Calculated properties

We ran harmonic transition-state theory on RPBE//rev-vdW-DF2 on the H-transfer step from adsorbed CH₃CNC to the Ru(101̄5) surface, CH₃CNC* → CH₂CNC* + H* and found that its log10 of the forward rate constant in s⁻¹ (200 °C) is 6.2, its log10 of the forward rate constant in s⁻¹ (300 °C) is 7.3, its log10 of the forward rate constant in s⁻¹ (400 °C) is 8.1 and its log10 of the backward rate constant in s⁻¹ (300 °C, per site at unit coverages) is 7.8.